Computed values

At the r²SCAN level, a dangling bond of Si3≡Si• type near the Si(001)/HfSiO$_4$ interface (0.5 Å into the Si from interface 2, the lower (001) face of Si against HfSiO4, total charge 0, reaction: Si• + H2O → Si-OH + H) (remark: one path at one site in one model; the released atom ends up bonded, not free; an end point may not be fully relaxed; the path dips below its start; not checked against measurements) shows an E$_{IS}$ relative to neutral DB + H$_2$O(g) of -0.22 eV. At the RPBE level, Si3≡C• adatom over a second-layer C near the polar-face SiO$_2$/4H-SiC interface (0.5 Å into the amorphous SiO2 from interface 1, the Si face, (0001), of 4H-SiC against SiO2, total charge 0, reaction: among the atoms of C• + H2O, a step that breaks Si-C and O-H and forms C-H) (remark: one path at one site in one model; the start is hardly a minimum; not checked against measurements) shows an E$_{IS}$ relative to neutral DB + H$_2$O(g) of 0.70 eV.